Simulation summary

1. Tl₂HfBr₂I₄ [C2/m, No. 12]: HSE03 computed smallest direct gap 2.858 eV
2. TaNiAl₂ [P4/mmm, No. 123], (110) surface, slab thickness = 10.0 Å: HSE03+SOC (remark: doubtful: it includes the strain energy of another functional's geometry) surface energy 2.03 J/m²
3. In₃Ga₅Se₄S₄ [Pm, No. 6], isolated sheet, thickness of 2 layers: HSE06+D3(BJ) computed band gap 2.23 eV
4. Ta₃RhCo₈ [P2/m, No. 10], Nb_Ta center (next to 10 Co and 2 Rh), site fraction 1/6: GGA-PBEsol substitution energy 0.27 eV